DFT results

At the DFT (r2SCAN) level, Mo at the Σ7 (21-30) symmetric tilt boundary about [0001] in hcp Ru (occupying Ru lattice sites, 1.64 solutes per nm²) shows a minimum Mo–Ru separation of 2.64 Å, a Bader partial charge on the Mo solute of 0.82 e and an extra boundary-normal displacement of the grains compared with the clean boundary (positive = expansion) of 0.01 Å.